With DFT (LDA), we obtain for the (100) face of Co5Fe2 (C2/m) (11.8 Å thick layer) a magnetic moment per atom of 1.94 μB per atom.
Calculations on the neutral Sc vacancy (site 3 of 3) in InSc3YN5 (Cm) (30-atom simulation cell) with DFT-PBEsol yield an average outward displacement of the defect's nearest neighbors of 0.177 Å and a maximum host-atom displacement of 0.223 Å.
Calculations on the (010) face of ordered Ta0.25Nb0.75O2 (Cmmm) (7.0 Å thick layer) with RPBE yield a calculated energy band gap of 0.00 eV.
With DFT-PBEsol, we obtain for SnHfPb4Sb2O13 (Cm) (remark: doubtful) a hole conductivity effective mass (directional harmonic mean) of 1.380 m_0.